{"formula": "underdense amorphous InGaZnO4 of density 5.53 g/cm³", "case": "O atom (of a hydroxyl; neighbours Ga at 2.03 Å (which has 5 O), In at 2.08 Å (4 O); H at 0.981 Å; 0.98 Å from the defect) at interstitial H (charge +1; as a hydroxyl; nearest metals Ga at 2.4 Å, In at 2.7 Å, Ga at 2.8 Å, Zn at 2.9 Å and In at 3.5 Å)", "xc": "r²SCAN", "remark": "such values missed their lab check; a learned potential made the glass", "electric quadrupole coupling constant C_Q of the O-17 nucleus [MHz]": 7.02, "EFG asymmetry parameter η": 0.61}